Simulation summary

crystal & space group & system & method & remark & result & observed \\
\hline
BeCu$_2$GeSe$_4$ & I-42m & - & r2SCAN+rVV10 & - & density ρ 5.43 g/cc; energy above the convex hull of competing phases 35 meV atom⁻¹; crystal binding energy relative to isolated atoms 3.79 eV/atom; total DOS at the Fermi energy 0.02 per eV per atom & - \\
cubic HgF$_2$(111)/cubic Ge(111) & - & - & r2SCAN+rVV10 & - & work of separation 1.70 J/m^2; shortest interatomic distance across the interface 1.80 Å; interface dipole 1.80 eV & - \\
Ru3Be on amorphous SiO2 & - & - & r2SCAN with HSE06 band edges & a learned potential made the glass; doubtful & p-type Schottky barrier 4.85 eV & - \\
hexagonal MoS$_2$(0001)/cubic PbTe(100) interface & - & - & r2SCAN+rVV10 with HSE06 band edges & - & ΔE$_v$ (MoS$_2$ relative to PbTe) -0.823 eV; ΔE$_c$ (MoS$_2$ relative to PbTe) 0.238 eV & - \\
cubic Al(111)/trigonal SrZn$_2$P$_2$(0001), coincidence cell 4 & - & - & r2SCAN+rVV10 & this method failed a lab check: work of separation & work of separation 0.989 J/m^2 & - \\
AlZr deposited on a-Al$_2$O$_3$ & - & - & r2SCAN with HSE06 band edges & a learned potential made the glass; doubtful & p-type Schottky barrier 4.64 eV & - \\
tetragonal ZrO$_2$(101)/orthorhombic Y$_3$TaO$_7$(110) interface & - & - & r2SCAN+rVV10 with HSE06 band edges & - & ΔE$_v$ (ZrO$_2$ relative to Y$_3$TaO$_7$) -0.567 eV; ΔE$_c$ (ZrO$_2$ relative to Y$_3$TaO$_7$) 0.0599 eV & - \\
cubic GaN(110)/cubic BP(110) interface & - & - & r2SCAN+rVV10 with HSE06 band edges & - & ΔE$_v$ (GaN relative to BP) -1.97 eV; ΔE$_c$ (GaN relative to BP) -0.917 eV & - \\
Lu-Ga compound Lu$_5$Ga$_3$ & P6$_3$/mcm & (10-10) surface & r2SCAN meta-GGA & - & E$_{surf}$ 1.33 J/m^2 & - \\
Cmcm ScGe(010) on F-43m AlSb(100) & - & - & r2SCAN+rVV10 & this method failed a lab check: work of separation & work of separation 1.31 J/m^2 & - \\
NaCaSi2 & Cmcm & - & r2SCAN meta-GGA & - & bulk elastic modulus 35 GPa & - \\
GaN/AlN heterojunction (substrate: Al$_{0.1875}$Ga$_{0.8125}$N(0001)) & - & - & HSE06 + SOC & - & ΔE$_c$ (AlN relative to GaN) 1.36 eV; calculated bandgap of GaN 3.25 eV; calculated bandgap of AlN 5.18 eV & the interface of GaN with AlN (wurtzite): conduction band offset = 2 eV (in size, (0001) face) \\
F-43m ZnSe(100) on I-4 ZnGa2Se4(100) & - & - & r2SCAN+rVV10 & - & work of separation 1.65 J/m^2; shortest interatomic distance across the interface 2.36 Å; interface dipole 0.571 eV & - \\
In$_x$Ga$_{1-x}$As (x = 0.6875)/In$_{0.375}$Al$_{0.625}$As$_{0.9375}$Sb$_{0.0625}$ heterojunction (substrate: In$_{0.5}$Al$_{0.5}$As(001)) & - & - & HSE06 + SOC & - & ΔE$_c$ (In$_{0.375}$Al$_{0.625}$As$_{0.9375}$Sb$_{0.0625}$ relative to In$_{0.6875}$Ga$_{0.3125}$As) 0.753 eV; ΔE$_v$ (In$_{0.6875}$Ga$_{0.3125}$As relative to In$_{0.375}$Al$_{0.625}$As$_{0.9375}$Sb$_{0.0625}$) 0.268 eV; calculated bandgap of In$_{0.6875}$Ga$_{0.3125}$As 0.479 eV; calculated bandgap of In$_{0.375}$Al$_{0.625}$As$_{0.9375}$Sb$_{0.0625}$ 1.50 eV & - \\
CuZn(110) on CaZrO3(001) (orthorhombic perovskite structure) & - & - & r2SCAN+rVV10 with HSE06 band edges & - & n-type Schottky barrier 2.05 eV & - \\
F-43m InP(110) on I41/a BaWO4(001), fit 2 & - & - & r2SCAN+rVV10 & - & work of separation 0.517 J/m^2; shortest interatomic distance across the interface 2.34 Å; interface dipole 0.733 eV & - \\
orthorhombic K$_2$SO$_4$(001)/monoclinic ZrSe$_3$(001) interface & - & - & r2SCAN+rVV10 with HSE06 band edges & - & ΔE$_v$ (K$_2$SO$_4$ relative to ZrSe$_3$) -0.906 eV; ΔE$_c$ (K$_2$SO$_4$ relative to ZrSe$_3$) 5.73 eV & - \\
cubic Au(110)/cubic Ca$_2$Nb$_2$O$_7$(110) & - & - & r2SCAN+rVV10 & this method failed a lab check: work of separation & work of separation 0.568 J/m^2 & - \\
hexagonal WS$_2$(0001)/6H SiC(0001)B & - & - & r2SCAN+rVV10 & - & work of separation 0.642 J/m^2; shortest interatomic distance across the interface 2.30 Å; interface dipole -0.342 eV & - \\
TaN(10-11) (P-62m)/cubic ZrN(100) & - & - & r2SCAN+rVV10 & - & work of separation 2.18 J/m^2; shortest interatomic distance across the interface 2.16 Å; contact potential difference Φ(TaN) − Φ(ZrN) 1.95 eV & - \\
CoW deposited on a-ZrO$_2$ & - & - & r2SCAN with HSE06 band edges & a learned potential made the glass; doubtful & p-type Schottky barrier 3.65 eV & - \\
monolayer WSTe stacked on monolayer MoTe$_2$ & - & - & r2SCAN+rVV10 with HSE06 band edges & this method failed a lab check: barrier for holes & ΔE$_v$ (MoTe$_2$ relative to WSTe) -0.412 eV & - \\
cubic GaP(110)/cubic GaSb(110) & - & - & r2SCAN+rVV10 & - & work of separation 0.750 J/m^2; shortest interatomic distance across the interface 2.39 Å; interface dipole 0.403 eV & - \\
cubic Ag(111)/tetragonal Ni$_2$B(101) & - & - & r2SCAN+rVV10 & - & work of separation 2.84 J/m^2; shortest interatomic distance across the interface 2.37 Å; contact potential difference Φ(Ag) − Φ(Ni$_2$B) -0.359 eV & - \\